Ba2N2H in C2/c, (001) biaxial strain, ε = +1% | PBEsol | mean atomic volume: 20.1 Å3/atom
SnBe2SiP4 in I-4, (001) biaxial strain, ε = +3% | vdW-DF3-opt1 | mean atomic volume: 18.8 Å3/atom
InAu4Lu in Cmmm | r2SCAN+SOC | mean atomic volume: 19.1 Å3/atom
Ti3N in R-3c | SevenNet-0 (machine-learned potential) | mean atomic volume: 13.9 Å3/atom
In4P3Sb in P-43m | PBEsol | mean atomic volume: 27.6 Å3/atom
SnGe in Pmma | PBEsol | mean atomic volume: 28.6 Å3/atom
Mg4InNbO8 in F-43m | LDA | mean atomic volume: 11.2 Å3/atom
SnHgAg2S2Se2 in Fmm2 | MACE-MPA-0+D3(BJ) (machine-learned potential) | mean atomic volume: 26.1 Å3/atom